DFT results

* hexagonal graphite (C): rVV10 D_calc 2.241 g/cm3, ⟨dNN⟩ 1.426 Å, lattice parameter a 2.470 Å, shortest C–X distance (X any atom) 1.426 Å [experiment: density 2.25 g/cm³ (hexagonal (graphite)), a = 2.461, c = 6.708 Å (graphite)]
* cubic CuNi₂Sn (Fm3̄m, No. 225): DFT-PBE D_calc 9.253 g/cm3, ⟨dNN⟩ 2.594 Å, lattice parameter a 5.992 Å, mean distance d_avg of the 8 nearest atoms from the Cu site 2.594 Å [experiment: a = 5.934 Å (D0_3)]
* tetragonal ClFNa₂ (P4/mmm, No. 123): DFT-r2SCAN D_calc 2.336 g/cm3, ⟨dNN⟩ 2.600 Å, lattice parameter a 3.705 Å, c-axis length 5.200 Å, mean distance d_avg of the 6 nearest atoms from the Na site 2.613 Å
* cubic AgAlCuPd (F4̄3m, No. 216): DFT-PBEsol D_calc 8.999 g/cm3, ⟨dNN⟩ 2.634 Å, lattice parameter a 6.082 Å, mean distance d_avg of the 8 nearest atoms from the Al site 2.634 Å
* SnSe (P63/mmc): DFT-PBEsol D_calc 6.158 g/cm3, ⟨dNN⟩ 2.996 Å, lattice parameter a 4.066 Å, c-axis length 7.445 Å, mean distance d_avg of the 6 nearest atoms from the Sn site 2.996 Å [experiment: SnSe (Pnma): density 6.18 g/cm³ (theoretical (fully dense) density)]
* cubic perovskite GeO₃Pb, -1% uniaxial strain along [001]: DFT-PBEsol D_calc 9.640 g/cm3, ⟨dNN⟩ 2.073 Å, shortest Ge–neighbor distance in the first coordination shell 1.901 Å, d_max from Ge to its first coordination shell 1.927 Å, average lateral strain 0.332 % [experiment: unstrained GeO3Pb (phase not stated): density 6.54 g/cm³ (single crystal)]
* rhombohedral O₈Si₃Ti (R3m, No. 160): DFT-PBEsol D_calc 1.918 g/cm3, ⟨dNN⟩ 1.630 Å, lattice parameter a 5.380 Å, c-axis length 26.95 Å, mean distance d_avg of the 4 nearest atoms from the Ti site 1.780 Å
* tetragonal C₄MgOs₂Ta (P4mm, No. 99): DFT-PBE D_calc 10.94 g/cm3, ⟨dNN⟩ 1.765 Å, lattice parameter a 3.619 Å, c-axis length 7.344 Å, average distance from the Ta site to its first coordination shell 1.910 Å
* cubic In₃Zr (Pm3̄m, No. 221): DFT-PBEsol D_calc 8.285 g/cm3, ⟨dNN⟩ 3.137 Å, lattice parameter a 4.436 Å, mean distance d_avg of the 12 nearest atoms from the In site 3.137 Å
* CaMnCo10 (P6/mmm): DFT-PBE D_calc 7.132 g/cm3, ⟨dNN⟩ 2.472 Å, lattice parameter a 4.799 Å, c-axis length 7.989 Å, mean distance d_avg of the 18 nearest atoms from the Mn site 2.993 Å
* Cs2TlPb3I9 (P-3m1): DFT-PBE D_calc 4.774 g/cm3, ⟨dNN⟩ 3.398 Å, lattice parameter a 9.009 Å, c-axis length 11.06 Å, mean distance d_avg of the 12 nearest atoms from the Tl site 4.439 Å
* HfSnO4 (R-3m): DFT-PBE D_calc 8.919 g/cm3, ⟨dNN⟩ 2.198 Å, lattice parameter a 3.562 Å, c-axis length 18.36 Å, mean distance d_avg of the 8 nearest atoms from the Sn site 2.224 Å